DFT results

compound, space group, theory, result
Ni₂YLa₂, "Cmmm, #65", DFT (r2SCAN), electron occupation of the 5d subshell per lanthanum atom 2.4; band center ε_5d − E_F of occupied La states -1.83 eV; electron occupation of the 4f subshell per lanthanum atom 0.2; band center ε_4f − E_F of occupied La states -1.46 eV; electron occupation of the 4d subshell per yttrium atom 1.9; band center ε_4d − E_F of occupied Y states -1.16 eV
C5H13NO, P21/c, r2SCAN+rVV10, electron occupation of the 2p subshell per carbon atom 3.0; centroid of the occupied C 2p PDOS (E_VBM = 0) -4.03 eV; electron occupation of the 1s subshell per hydrogen atom 0.6; centroid of the occupied H 1s PDOS (E_VBM = 0) -4.76 eV; electron occupation of the 2p subshell per oxygen atom 5.0; centroid of the occupied O 2p PDOS (E_VBM = 0) -3.31 eV
K₂NiWO₁₀P₂, "P4₁2₁2, #92", r2SCAN+U, electron occupation of the 3p subshell per potassium atom 6.0; centroid of the occupied K 3p PDOS (E_VBM = 0) -11.35 eV; electron occupation of the 3d subshell per nickel atom 8.2; centroid of the occupied Ni 3d PDOS (E_VBM = 0) -2.03 eV; electron occupation of the 5d subshell per tungsten atom 3.0; centroid of the occupied W 5d PDOS (E_VBM = 0) -4.54 eV
KRbTe₂, "P-62m, #189", r2SCAN+rVV10, electron occupation of the 4p subshell per rubidium atom 6.0; centroid of the occupied Rb 4p PDOS (E_VBM = 0) -11.02 eV; electron occupation of the 3p subshell per potassium atom 6.0; centroid of the occupied K 3p PDOS (E_VBM = 0) -14.12 eV; electron occupation of the 5s subshell per tellurium atom 1.8; centroid of the occupied Te 5s PDOS (E_VBM = 0) -10.18 eV
Cr₄Hf₄Si₇, "I4/mmm, #139", DFT (r2SCAN), electron occupation of the 5d subshell per hafnium atom 3.2; band center ε_5d − E_F of occupied Hf states -2.85 eV; electron occupation of the 3d subshell per chromium atom 5.3; band center ε_3d − E_F of occupied Cr states -2.46 eV; electron occupation of the 3p subshell per silicon atom 2.9; band center ε_3p − E_F of occupied Si states -3.80 eV
Ga₄Au₃PtBa₂, "P-4m2, #115", DFT (r2SCAN), electron occupation of the 4s subshell per gallium atom 1.5; band center ε_4s − E_F of occupied Ga states -6.17 eV; electron occupation of the 4p subshell per gallium atom 2.4; band center ε_4p − E_F of occupied Ga states -3.00 eV
Rb₆Si₁₀O₂₃, "Amm2, #38", DFT (r2SCAN), electron occupation of the 4p subshell per rubidium atom 6.0; centroid of the occupied Rb 4p PDOS (E_VBM = 0) -8.73 eV; electron occupation of the 3p subshell per silicon atom 0.9; centroid of the occupied Si 3p PDOS (E_VBM = 0) -4.94 eV; electron occupation of the 2p subshell per oxygen atom 5.2; centroid of the occupied O 2p PDOS (E_VBM = 0) -2.94 eV
barium tellurite, "P2₁, #4", DFT (r2SCAN), electron occupation of the 5p subshell per barium atom 5.9; centroid of the occupied Ba 5p PDOS (E_VBM = 0) -10.22 eV; electron occupation of the 5s subshell per tellurium atom 1.3; centroid of the occupied Te 5s PDOS (E_VBM = 0) -7.60 eV; electron occupation of the 5p subshell per tellurium atom 2.0; centroid of the occupied Te 5p PDOS (E_VBM = 0) -3.46 eV
C7H8Br3N, P21/c, r2SCAN+rVV10, electron occupation of the 2p subshell per carbon atom 2.7; centroid of the occupied C 2p PDOS (E_VBM = 0) -5.28 eV; electron occupation of the 1s subshell per hydrogen atom 0.6; centroid of the occupied H 1s PDOS (E_VBM = 0) -6.01 eV; electron occupation of the 2p subshell per nitrogen atom 3.4; centroid of the occupied N 2p PDOS (E_VBM = 0) -7.02 eV
Co₃La₄Ge₈, "Pmm2, #25", DFT (r2SCAN), electron occupation of the 5d subshell per lanthanum atom 2.2; band center ε_5d − E_F of occupied La states -2.57 eV; electron occupation of the 4f subshell per lanthanum atom 0.2; band center ε_4f − E_F of occupied La states -1.62 eV; electron occupation of the 3d subshell per cobalt atom 7.9; band center ε_3d − E_F of occupied Co states -1.64 eV
HfNa₂Si₂O₇, "P-1, #2", DFT (r2SCAN), electron occupation of the 5d subshell per hafnium atom 1.7; centroid of the occupied Hf 5d PDOS (E_VBM = 0) -3.26 eV; electron occupation of the 3p subshell per silicon atom 0.9; centroid of the occupied Si 3p PDOS (E_VBM = 0) -3.97 eV; electron occupation of the 2p subshell per oxygen atom 5.1; centroid of the occupied O 2p PDOS (E_VBM = 0) -2.33 eV
CrFeO₂F₂, "Pmm2, #25", r2SCAN+U+rVV10, electron occupation of the 3d subshell per iron atom 5.6; centroid of the occupied Fe 3d PDOS (E_VBM = 0) -6.26 eV; electron occupation of the 3d subshell per chromium atom 4.0; centroid of the occupied Cr 3d PDOS (E_VBM = 0) -2.12 eV; electron occupation of the 2p subshell per oxygen atom 5.1; centroid of the occupied O 2p PDOS (E_VBM = 0) -3.33 eV